Simulation summary

When Mg5InSn4 in P4/mmm is calculated with r2SCAN, the wavelength (dip in reflectance) is 520 nm and the reflectance (dip in reflectance) is 57 %.
When Ca₂IrZn in R3m is calculated with r2SCAN+rVV10, the wavelength (dip in reflectance) is 580 nm and the reflectance (dip in reflectance) is 48 %.
When Ca₂Pd₂Pt in Immm is calculated with r2SCAN, the wavelength (dip in reflectance) is 580 nm and the reflectance (dip in reflectance) is 42 %.
We ran r2SCAN on Ag₄In₃ in I4/mmm and found that its wavelength (dip in reflectance) is 520 nm and its reflectance (dip in reflectance) is 74 %.